First-principles data

Crystal; Case; Method; Remark; Result
clean (111) surface of platinum; one impact of a neutral 6.8 eV Xe atom, θi = 45° from the normal, impact parameters b1 = 1.63 Å and b2 = 1.95 Å (both top-layer Pt), Ts = 0 K, depth = 0 at the topmost host atom, negative above; r²SCAN molecular dynamics; one trajectory, not a mean; "projectile–nearest-atom separation at 132.3 fs 2.30 Å; projectile–nearest-atom separation at 189.7 fs 2.52 Å; projectile–nearest-atom separation at 244.4 fs 3.12 Å; projectile–nearest-atom separation at 298.7 fs 3.98 Å; projectile–nearest-atom separation at 353.4 fs 4.63 Å"
clean (110) surface of tungsten; one impact of a neutral 35 eV Ar atom, 0° off-normal, 0 K slab, initial line of flight 0.87 Å from W in the top layer and 0.84 Å from W at z = 2.1 Å, depth z positive into the slab from the outermost host atom; r²SCAN molecular dynamics; one trajectory, not a mean; "projectile–nearest-atom separation at 29 fs 1.59 Å; projectile–nearest-atom separation at 36.6 fs 1.89 Å; projectile–nearest-atom separation at 51.9 fs 2.22 Å; projectile–nearest-atom separation at 65.2 fs 3.28 Å; projectile–nearest-atom separation at 71.8 fs 3.59 Å; projectile–nearest-atom separation at 84.8 fs 4.44 Å"
surface obtained by adding 10.2 Cl atoms per nm² to pristine Si(100) with tilted dimers in p(2×2) order; one impact of a neutral 25 eV Ar atom, 0° off-normal, 0 K slab, initial line of flight 1.95 Å from Cl (z = 1.1 Å) and 1.75 Å from Si (z = 4.3 Å), depth z positive into the slab from the outermost host atom; r²SCAN molecular dynamics; one trajectory, not a mean; "projectile–nearest-atom separation at 1.2 fs 3.70 Å; projectile–nearest-atom separation at 7.1 fs 3.17 Å; projectile–nearest-atom separation at 13 fs 2.69 Å; projectile–nearest-atom separation at 19.1 fs 2.32 Å; projectile–nearest-atom separation at 25.5 fs 2.15 Å; projectile–nearest-atom separation at 32.4 fs 2.28 Å"